Computed values

Pt3Ge2Si2 in C2/m, No. 12 / r²SCAN / mean Bader basin volume (Pt): 21.0 Å³ / mean Bader basin volume (Ge): 15.2 Å³ / mean Bader basin volume (Si): 11.5 Å³